Computed values

Formula & Space group & System & Functional & Remark & Formation energy E_f [eV] \\
\hline
Mg2Au4Sn & C2/m, no. 12 & neutral vacant tin site, supercell size: 42 atoms, reference: pure elements & SOGGA & doubtful: it includes the strain energy of another functional's geometry & 1.2 \\
BaCa4Zn & P4/mmm & neutral B interstitial, 24-atom cell, from the pure elements & GGA-PBEsol & - & 0.9 \\
Ni3Ge & P6_3/mmc, no. 194 & neutral nickel on the germanium site, 24-atom supercell, Ni-rich conditions & r2SCAN+rVV10 & - & 0.5 \\
Ga3Al5As7Sb & Cm & neutral Al-on-As antisite (site 6 of 7), 32-atom cell, from the pure elements & HSE06 & doubtful: it includes the strain energy of another functional's geometry & 4.1 \\
Ca2Pd3Au & R-3m, no. 166 & neutral vacant calcium site, supercell size: 24 atoms, reference: pure elements & PET-OMat-S (machine-learned potential) & - & 1.8 \\
TaWV2S8 & P-6m2 & neutral S-on-V antisite, 36-atom cell, from the pure elements & r2SCAN+D3(BJ) & doubtful & 5.4 \\
ScPdSn & P-62c & neutral Pd vacancy (10-fold site), 36-atom cell, from the pure elements & HSE06 & doubtful: it includes the strain energy of another functional's geometry & 2.6 \\
TiRuRhZn & P4mm, no. 99 & neutral titanium on the ruthenium site, supercell size: 32 atoms, reference: pure elements & GGA-PBEsol & - & 0.2 \\
Al4PAsSb2 & I-4, no. 82 & neutral vacant antimony site (site 2 of 2), supercell size: 40 atoms, reference: pure elements & HSE06 & doubtful: it includes the strain energy of another functional's geometry & 4.3 \\
Au7Ag5 & C2/m, no. 12 & neutral vacant silver site (next to 2 Ag and 10 Au), 36-atom supercell, Au-rich conditions & rev-vdW-DF2 & doubtful: it includes the strain energy of another functional's geometry & 0.7 \\
HfRhNiSn & F-43m, no. 216 & neutral nickel on the tin site, supercell size: 32 atoms, reference: pure elements & r²SCAN & - & 1.2 \\
Re2SeTe3 & P-1, no. 2 & neutral rhenium self-interstitial, supercell size: 36 atoms, reference: pure elements & LDA & doubtful: it includes the strain energy of another functional's geometry & 4.1 \\
RuTlTeO6 & P312, no. 149 & neutral interstitial lithium, supercell size: 27 atoms, reference: pure elements & r²SCAN & doubtful: it includes the strain energy of another functional's geometry & -2.9 \\
Sc5In2AlN8 & C222, no. 21 & neutral vacant scandium site (site 1 of 4), supercell size: 48 atoms, reference: pure elements & LDA & doubtful: it includes the strain energy of another functional's geometry & 8.8 \\
ScHf2NiCu2Al3 & Amm2, no. 38 & neutral vacant scandium site, supercell size: 36 atoms, reference: pure elements & MS-B86bl & doubtful: it includes the strain energy of another functional's geometry & 3.8 \\
In6GaPAs6 & R3m & neutral Ga-on-As antisite (site 1 of 6), 42-atom cell, from the pure elements & GGA-PBEsol & - & 1.8 \\